When solid Cr(C9H14Si)2 (C9H14Si has SMILES C[Si](C)(C)c1ccccc1) (crystal of discrete molecules, P212121, 4 f.u. per primitive cell) is calculated with rev-vdW-DF2, the average chromium–carbon bond length is 2.144 Å, the shortest intermolecular carbon–hydrogen contact distance is 2.60 Å, the closest intermolecular C···C contact is 3.38 Å and the closest intermolecular H···H contact is 2.32 Å. We ran rev-vdW-DF2 on solid Cr(C13H14)(CO)3 (C13H14 has SMILES C=CCC1=C(C)Cc2ccccc21) (molecular crystal, space group P21/c, 4 formula units per primitive cell) and found that its average chromium–carbon bond length is 2.100 Å, its shortest intermolecular carbon–hydrogen contact distance is 2.69 Å, its shortest intermolecular oxygen–hydrogen contact distance is 2.42 Å and its closest intermolecular C···C contact is 3.38 Å.